Computed values

tetragonal YMg3Ag4 (P4/mmm); r²SCAN; reflectivity for light of wavelength 450 nm: 64 %; reflectivity for light of wavelength 550 nm: 73 %; reflectivity for light of wavelength 633 nm: 74 %; reflectivity for light of wavelength 650 nm: 73 %
K2NaUBr8 (P2/m); r²SCAN+U; average electron effective mass: 11.00 m₀
monoclinic Cu3TaTeSe2S (Cm); r²SCAN; hole mass 19° off [101]: 0.58 m₀; effective mass of holes in the b direction: 0.77 m₀; hole effective mass along [10−1]: 0.85 m₀
trigonal Hg2NbF6 (P-31m); r²SCAN+rVV10; interband ε2 at 0.5 eV: 0.00; interband ε2 at 0.75 eV: 0.00; interband ε2 at 1 eV: 0.00; interband ε2 at 1.25 eV: 0.00; interband ε2 at 1.5 eV: 0.00; interband ε2 at 2 eV: 0.02